Calculated properties

At the SCAN+rVV10 level, Mn$_{2}$IrAl (F$\bar{4}$3m, no. 216) shows a DOS within ~0.2 eV of E$_{F}$ of 0.245 states/eV per atom, an avg. Fermi velocity v$_{F}$ of 5.993 10⁵ m/s, a near-E$_{F}$ spin polarization of 60.75 % and a maximum local spin moment of 3.914 Bohr magnetons.
According to r²SCAN+rVV10, the (010) surface of VCoGe (Pnma) (7.3 Å film) has a DOS within ~0.2 eV of E$_{F}$ of 0.886 states/eV per atom.
According to r2SCAN, DyCd$_{2}$(11$\bar{2}$0) surface (P6/mmm, no. 191) (thickness t = 4.9 Å) (remark: doubtful) has a DOS within ~0.2 eV of E$_{F}$ of 1.477 states/eV per atom.
According to PBEsol, the (11-20) surface of Ru2RhCo3 (P3m1) (6.6 Å film) has a DOS within ~0.2 eV of E$_{F}$ of 1.339 states/eV per atom, a near-E$_{F}$ spin polarization of -31.93 % and a maximum local spin moment of 1.935 Bohr magnetons.
At the PBEsol level, SrMg$_{2}$PtGe(100) surface (I4mm, no. 107) (thickness t = 8.8 Å) shows a DOS within ~0.2 eV of E$_{F}$ of 0.559 states/eV per atom.
According to HSE06, the (110) surface of TiNb2CN2 (I4/mmm) (4.3 Å film) (remark: doubtful) has a DOS within ~0.2 eV of E$_{F}$ of 0.370 states/eV per atom.
According to HSE06, the (100) surface of ZrNbNiSi2 (C2/m) (8.7 Å film) has a DOS within ~0.2 eV of E$_{F}$ of 0.388 states/eV per atom.
According to r²SCAN+SOC, LaZnSi(11$\bar{2}$0) surface (P$\bar{6}$m2, no. 187) (thickness t = 10.4 Å) has a DOS within ~0.2 eV of E$_{F}$ of 0.707 states/eV per atom.
According to r²SCAN+rVV10, Hf$_{2}$CrN$_{3}$(001) surface (I4/mmm, no. 139) (thickness t = 13.1 Å) has a DOS within ~0.2 eV of E$_{F}$ of 0.273 states/eV per atom, a near-E$_{F}$ spin polarization of 7.67 % and a maximum local spin moment of 3.071 Bohr magnetons.
According to r2SCAN, a thin (100)-oriented layer of CaCo$_{2}$P$_{2}$ (≈8-Å-thick layer with the outermost Ca substituted by Mg, indices in the ordered crystal's lattice basis) has a DOS within ~0.2 eV of E$_{F}$ of 0.735 states/eV per atom.
According to vdW-DF3-opt1, Sc$_{3}$SbSe$_{2}$(010) surface (C2/c, no. 15) (thickness t = 17.6 Å) has a DOS within ~0.2 eV of E$_{F}$ of 0.613 states/eV per atom.
According to PBEsol, a thin (111)-oriented layer of Ir$_{6}$Al$_{2}$B (approximately 9 Å thick, indexed in the unit cell of the ordered structure) has a DOS within ~0.2 eV of E$_{F}$ of 0.899 states/eV per atom.
According to PBEsol, a thin (100)-oriented layer of VZnGa$_{2}$ (with a thickness of about 9 Å) has a DOS within ~0.2 eV of E$_{F}$ of 0.737 states/eV per atom, a near-E$_{F}$ spin polarization of -2.15 % and a maximum local spin moment of 1.599 Bohr magnetons.
At the HSE06 level, Mg$_{5}$Zn (R32, no. 155) shows a DOS within ~0.2 eV of E$_{F}$ of 0.299 states/eV per atom.
At the r²SCAN+SOC level, Nb$_{2}$IrSi$_{2}$(100) surface (P4/mbm, no. 127) (thickness t = 6.1 Å) shows a DOS within ~0.2 eV of E$_{F}$ of 0.572 states/eV per atom.
According to r²SCAN-L, AuSnBi(11$\bar{2}$0) surface (P3m1, no. 156) (thickness t = 4.2 Å) has a DOS within ~0.2 eV of E$_{F}$ of 0.664 states/eV per atom.
According to optB88-vdW, Mn$_{2}$Co$_{3}$Al(010) surface (Cmmm, no. 65) (thickness t = 11.9 Å) has a DOS within ~0.2 eV of E$_{F}$ of 0.766 states/eV per atom, a near-E$_{F}$ spin polarization of 23.56 % and a maximum local spin moment of 3.106 Bohr magnetons.
According to HISS, B11 TiAu(100) surface (P4/nmm, no. 129) (thickness t = 5.0 Å) has a DOS within ~0.2 eV of E$_{F}$ of 0.782 states/eV per atom.
At the r2SCAN level, the (110) surface of Ti4RuAg (P4/mmm) (8.5 Å film) shows a DOS within ~0.2 eV of E$_{F}$ of 0.973 states/eV per atom.
At the HSE06 level, Co4Pt3Ni (Immm) shows a DOS within ~0.2 eV of E$_{F}$ of 0.366 states/eV per atom, a near-E$_{F}$ spin polarization of -41.36 % and a maximum local spin moment of 2.301 Bohr magnetons.
According to r²SCAN+SOC, Sc$_{3}$AuAl$_{2}$(110) surface (P4/mmm, no. 123) (thickness t = 12.0 Å) has a DOS within ~0.2 eV of E$_{F}$ of 0.718 states/eV per atom.
According to optPBE-vdW, the (100) surface of SrCaAg (I4mm) (9.5 Å film) has a DOS within ~0.2 eV of E$_{F}$ of 0.805 states/eV per atom.
According to r2SCAN, L12 Ni$_{3}$Ge has a DOS within ~0.2 eV of E$_{F}$ of 0.583 states/eV per atom and an avg. Fermi velocity v$_{F}$ of 1.507 10⁵ m/s.
According to vdW-DF3-opt1, TaW$_{2}$Mo(010) surface (Immm, no. 71) (thickness t = 8.9 Å) has a DOS within ~0.2 eV of E$_{F}$ of 0.681 states/eV per atom.